Calculated properties

Within DD-RSH-CAM, a neutral S-on-Se antisite (site 3 of 3) in Hf2Zr2S5Se3 in Pm (24-atom cell) is found to have a calculated largest E_g near the Fermi energy of 1.300 eV and a calculated occupied-unoccupied gap of 1.300 eV.
Within r2SCAN, Te_Sn^× (6-fold site) in Sn2SrTe3 in Pmc2_1 (24-atom cell) is found to have a total spin moment per cell of 2 μ_B and a highest spin moment of any atom of 0.624 μ_B.